Calculated properties

Bi2S2Se (space group Immm), (010) surface plane, t_film = 13.8 Å
functional: DFT (LDA)
E_vac − E_VBM: 5.46 eV

Ca2PbSnO6 (space group P21/c), (010) surface plane, t_film = 8.7 Å
functional: hybrid DFT (HSE06)
E_vac − E_VBM: 7.16 eV